gaseous Ga(NCO)2, name: bis(isocyanato)gallium / binary-encounter-Bethe (BEB) theory on G0W0 levels//ωB97X-D3(BJ) (remark: not checked against measurements) / electron energy at the ionization cross section maximum 90 eV